Sn2GeC [I-42d] was studied in DFT-r2SCAN, where its mass per unit volume equals 6.196 g cm⁻³, its mean nearest-neighbor separation equals 2.331 angstrom, its length of lattice vector a equals 5.621 angstrom, its c lattice constant equals 10.93 angstrom and its average C-site bond length (4 nearest neighbors) equals 2.236 angstrom.

C₁₀H₆O₂ [No. 2] was studied in HSE06+D3, where its mass per unit volume equals 1.435 g cm⁻³, its mean nearest-neighbor separation equals 1.178 angstrom, its length of lattice vector a equals 5.820 angstrom, its b-axis lattice constant equals 7.378 angstrom, its c lattice constant equals 8.943 angstrom and its average O-site bond length (2 nearest neighbors) equals 1.367 angstrom.

ZnHg₅STe₅ [No. 156] was studied in DFT-r2SCAN, where its mass per unit volume equals 7.353 g cm⁻³, its mean nearest-neighbor separation equals 2.728 angstrom, its length of lattice vector a equals 4.509 angstrom, its c lattice constant equals 22.29 angstrom and its average Hg-site bond length (4 nearest neighbors) equals 2.787 angstrom.

Ba2CaTaSe6 [C2/m] was studied in DFT-r2SCAN, where its mass per unit volume equals 5.510 g cm⁻³, its mean nearest-neighbor separation equals 2.731 angstrom, its length of lattice vector a equals 12.95 angstrom, its b-axis lattice constant equals 6.950 angstrom, its c lattice constant equals 7.956 angstrom and its lattice angle β of the conventional cell equals 125.3 °.